Compound; Space group; Case; Functional; Remark; Activation energy for net-transport (not tracer) diffusion of Lu along the a axis at 300 °C [eV]; log10 of the mass-transport (non-tracer) diffusion coefficient of Lu along the a axis in cm²/s at 100 °C; log10 of the mass-transport (non-tracer) diffusion coefficient of Lu along the a axis in cm²/s at 300 °C; log10 of the mass-transport (non-tracer) diffusion coefficient of Lu along the a axis in cm²/s at 400 °C
orthorhombic lutetium silicide (LuSi); Cmcm; exactly stoichiometric; PBEsol + transition-state theory with r²SCAN vibrations; "the same calculation in r2SCAN missed its lab check on diffusion in compounds; a lower path may exist"; 4.51; -61.7; -40.4; -34.5